Q: What does rev-vdW-DF2//r2SCAN+rVV10 give for the reaction O-SiH2(NEt2)* + NH2 → O-SiH2(NEtCHMe)* + NH3 (hydrogen abstraction by a radical; following O-H* + SiH2(NEt2)2 → O-SiH2(NEt2)* + HNEt2; the grafted Si is bonded to one O of the surface) on SiO₂(101) (α-cristobalite, 4.9 single silanols/nm²) (1.63 nm² cell) (remark: not checked against measurements; depends by tenths of an eV on whether the radical is hydrogen-bonded; depends on whether the radical takes a hydrogen bond)?
A: The barrier height ΔE‡ referenced to the adsorbed reactant state is 0.17 eV.